Computed values

PrCuIn (space group P-62m) | r2SCAN+rVV10 | Ep,mid/Ep,max of the three principal plasma energies: 0.62 | α_sol (flat surface): 44 % | daylight transmittance at a film thickness of 200 nm: 0.00 % | plasmonic quality factor −ε1/ε2 at 555 nm: 0.00 | 555 nm reflectivity: 54 % | polarization-dependent reflectance difference (555 nm): 7 points
MgHfO3 (magnesium hafnate) (space group R3c) | r²SCAN | static relative permittivity: 16.2
MgNi3Si2 (space group P63/mmc) | phonons alone in PBEsol, at 300 K | electron MFP at 300 K: 12.3 nm
K2W2O7 (potassium ditungstate) (space group P21/c) | TASK | computed smallest vertical gap minus fundamental gap at the TASK level: 0.58 eV
AcBi (space group Fm-3m) | r²SCAN | ρ: 8.80 g/cm³ | energy above the convex hull of competing phases: -345 meV per atom | cohesive energy of the solid: 4.20 eV/atom | density of states at the Fermi energy: 0.02 per eV per atom
AgCuCdGeSe4 (space group I-4) | r²SCAN | lattice thermal conductivity κa at 300 K from r2SCAN BTE calculations: 1.31 W/m·K | κL along b at 300 K (r2SCAN, phonon BTE): 1.31 W/m·K | κL along c at 300 K (r2SCAN-BTE): 1.14 W/m·K | cutoff MFP giving half of the total lattice thermal conductivity at 300 K by the BTE with the r2SCAN meta-GGA: 40.2 nm | directionally averaged lattice thermal conductivity κl at 300 K for a monoisotopic composition (Peierls–Boltzmann equation, r2SCAN): 1.26 W/m·K | 4-phonon to total scattering rate ratio for heat-carrying modes (phonon BTE, r2SCAN, 300 K): 26.0 %
Ca2PtN2 (space group I4/mmm) | HSE (remark: without spin-orbit coupling) | density of states effective mass of holes calculated with the HSE06 hybrid functional: 2.19 mₑ | Nv*K* for holes (HSE06): 6.6 | smallest eigenvalue of the HSE06 hole effective mass tensor: 0.55 mₑ | largest eigenvalue of the HSE06 hole effective mass tensor: 0.87 mₑ | smallest HSE06 direct gap between the top two valence bands near the band edge: 0.01 eV | assured Nv*K* for holes (HSE06): 4.3
Gd2W3O12 (space group C2/c) | r²SCAN | K0: 76 GPa